First-principles data

| Crystal | Symmetry | Method | Volume [Å³/atom] |
|---|---|---|---|
| LuScTe$_{2}$BrCl | Pmm2 | r²SCAN+D3(BJ) | 31.0 |